First-principles data

Compound, Space group, System, Functional, Heat of formation [eV/atom], measured
orthorhombic K3CoSn4, Pmmn, -, r²SCAN, -0.16, -
B2OS2, P-3m1, no spin, r²SCAN+rVV10, -1.16, -
hexagonal Sc3N, P6_3/mmc, -, r²SCAN, -1.04, -
tetragonal Mg2WH8, I-42m, -, r²SCANh, -0.20, -
monoclinic La2Ag2MgSe5, C2/m, -, r²SCAN+rVV10, -1.50, -
monoclinic Co2As2O7, Cc, -, r²SCAN+U, -1.42, -
rhombohedral AgSbSe2, R-3m, -, r²SCAN+D4, -0.22, "AgSbSe2 (Fm-3m): formation enthalpy -91 kJ/mol (298 K, EMF)"
tetragonal AuMoN, P4mm, -, r²SCAN, -0.06, -
orthorhombic MnCuAl, Imma, -, r²SCAN, -0.22, -
SmCrS3, Pnma, -, r²SCAN, -1.73, -
orthorhombic CdIn2SnSb4, Pmn2_1, -, r²SCAN+rVV10, -0.12, -
Al3CO2, P3, -, r²SCAN+rVV10, -1.85, -
triclinic BaPdSc2O6, P-1, -, r²SCAN, -2.68, -
triclinic Ti2SnO5, P-1, -, r²SCAN+rVV10, -2.86, -
rhombohedral K4CdAsP, R3m, -, r²SCAN, -0.51, -
trigonal NaCaCoF6, P-31c, -, r²SCAN+U, -3.04, -